Formula	Space group	System	Method	Remark	Result
Pt₃SrSi₂	P6/mmm	using the SrPt₃Ga₂ cell parameters	HSE06	-	density of states within about 0.2 eV of the Fermi level 0.438 states/eV per atom
Na2Rh	Fm-3m	-	LDA	-	density of states within about 0.2 eV of the Fermi level 1.910 states/eV per atom; mean Fermi velocity 1.335 10⁵ m/s; spin polarisation near the Fermi level -34.82 %; largest spin moment on one atom 0.238 μB
VCo	Pm-3m	-	r2SCAN+SOC	-	density of states within about 0.2 eV of the Fermi level 0.509 states/eV per atom; largest spin moment on one atom 1.526 μB; largest orbital moment on one atom, in size 0.042 μB
WSi₂C₃	P3m1	-	LDA	-	density of states within about 0.2 eV of the Fermi level 0.261 states/eV per atom
Ga₃W	Pmm2	-	BEEF-vdW	-	density of states within about 0.2 eV of the Fermi level 0.386 states/eV per atom; mean Fermi velocity 5.244 10⁵ m/s
CuTa₂As₄	P4̄m2	using the Zr₂CuAs₄ cell parameters	LDA	-	density of states within about 0.2 eV of the Fermi level 0.440 states/eV per atom
PtZrGe	P2₁/m	-	PBEsol	-	density of states within about 0.2 eV of the Fermi level 0.536 states/eV per atom; shear modulus (Hill average) 40.76 GPa; Young's modulus (Hill average) 111.3 GPa; Poisson's ratio (Hill average) 0.366; longitudinal speed of sound in a polycrystal 4.077 km/s; transverse speed of sound in a polycrystal 1.877 km/s
PdSr₃Ba	Pm3̄m	-	r²SCAN	doubtful	density of states within about 0.2 eV of the Fermi level 0.847 states/eV per atom
Cu₄PtTa	F4̄3m	-	LDA	-	density of states within about 0.2 eV of the Fermi level 0.546 states/eV per atom
SiWCN	P3m1	-	r²SCAN	-	density of states within about 0.2 eV of the Fermi level 0.672 states/eV per atom; mean Fermi velocity 2.662 10⁵ m/s; Drude plasma energy (mean over directions) 3.950 eV; Drude plasma energy (in the basal plane) 4.423 eV; Drude plasma energy (along c) 2.771 eV; resistivity times mean free path, ρλ (mean over directions) 10.37 10⁻¹⁶ Ω m²
Pb₃Se₄	C2/m	using the Sn₃Se₄ cell parameters	BEEF-vdW	-	density of states within about 0.2 eV of the Fermi level 0.468 states/eV per atom
InWHf₂	P4/mmm	-	AM05	-	density of states within about 0.2 eV of the Fermi level 0.505 states/eV per atom; mean Fermi velocity 4.738 10⁵ m/s; shear modulus (Hill average) 67.20 GPa; Young's modulus (Hill average) 174.1 GPa; elastic constant C11 231.3 GPa; elastic constant C12 113.2 GPa
Al₃NiCo₂	C2/m	under biaxial strain of -4.5% in the (001) plane, other dimensions fixed	r²SCAN	-	density of states within about 0.2 eV of the Fermi level 0.351 states/eV per atom; energy relative to the unstrained cell 70.04 meV/atom; mean in-plane stress, positive in tension -23.60 GPa
SnAu₂Sb	R3̄m	-	PBEsol	-	density of states within about 0.2 eV of the Fermi level 0.463 states/eV per atom; mean Fermi velocity 10.17 10⁵ m/s; shear modulus (Hill average) 16.69 GPa; Young's modulus (Hill average) 47.18 GPa; elastic constant C11 119.5 GPa; elastic constant C12 69.50 GPa
Ti₂SnO	Cmmm	-	PBEsol	-	density of states within about 0.2 eV of the Fermi level 0.394 states/eV per atom; mean Fermi velocity 3.732 10⁵ m/s
GaZnSc₂	Fm3̄m	-	HSEsol	-	density of states within about 0.2 eV of the Fermi level 0.442 states/eV per atom; mean Fermi velocity 4.712 10⁵ m/s